At the HSE06 hybrid DFT level, a (101)-oriented surface of barium magnesium bismuth fluoride BaMgBiF (P4/nmm) (terminated by Bi over MgF, from the bulk band edges) shows an ionization energy of 4.64 eV. At the r2SCAN+U level, a (20-1)-oriented surface of Ba2VO(PO4)2 (C2/c) (terminated by a half layer of Ba2O2 over OP, 2 O, VO, 2 O, OP, Ba2O2 and OP, from the bulk band edges) shows an ionization energy of 4.84 eV. According to r2SCAN meta-GGA, a (001)-oriented surface of melilite-type Ba2MgSi2O7 (terminated by 2 Ba over 2 O, from the bulk band edges) has an ionization energy of 3.32 eV. According to r2SCAN meta-GGA, a (01-12)-oriented surface of barium titanium ruthenium oxide Ba4TiRu3O12 (R-3m) (terminated by BaO2 over O, from the bulk band edges) has an ionization energy of 3.89 eV. At the HSE06 hybrid DFT level, a (001)-oriented surface of calcium chromium nitride Ca2CrN3 (P-1) (terminated by N over Ca, from the bulk band edges) shows an ionization energy of 4.66 eV. At the r2SCAN meta-GGA level, a (0001)-oriented surface of BaMg2(PO4)2 (R-3) (terminated by a half layer of Ba over O, from the bulk band edges) shows an ionization energy of 5.35 eV. According to r2SCAN+rVV10, a (0001)-oriented surface of CrGeTe3 (R-3) (terminated by 3 Te over Ge, from the bulk band edges) has an ionization energy of 5.27 eV. At the HSE06 hybrid DFT level, a (110)-oriented surface of KSbS2 (C2/c) (terminated by K over S, from the bulk band edges) shows an ionization energy of 4.11 eV.